[r2SCAN+rVV10] ZrSSe/SnS2 heterobilayer (ZrSSe on top, ordered S-Zr-Se from the bottom) under interlayer sliding from AbC AcB to AbC BaC stacking, site order bottom to top, uppercase = anion, coherently strained layers (remark: not checked against measurements): interlayer binding energy (in AbC BaC stacking) = 16.36 meV/Å², sliding barrier (out of AbC BaC stacking) = 21.46 meV per unit cell, sliding barrier per area (out of AbC BaC stacking) = 1.818 meV/Å², sliding barrier (out of AbC AcB stacking) = 8.18 meV per unit cell, peak interlayer shear stress (out of AbC BaC stacking) = 384 MPa